Computed values

compound & symmetry & theory & result \\
\hline
tungsten dodecaboride & Fm-3m & GGA-PBE & density 5.29 g/cm³; energy above competing phases 288 meV/atom; cohesive energy 6.20 eV/atom; states at Fermi level 0.23 per eV per atom \\
ZnCuAs & P4/nmm & GGA-PBE & formation energy -0.03 eV per atom \\